Calculated properties

HSE06 ΔSCF on r²SCAN+rVV10 geometries run on fluorinated m-HfO₂(1̄11) slab with 18.3 F atoms per nm² of surface, surface F atom (bonded to Hf; 0.5 Å below the adsorbate-free surface's top heavy atom) beside intact adsorbed NH3, surface coverage 0.76 nm⁻² (remark: its lab check passed, but had no case like this; the surface is metastable, as it has a lower form; a bond of the surface opens) finished: core-level F 1s binding energy (from the vacuum level of the adsorbate-free surface, calibrated to one measured line) = 691.20 eV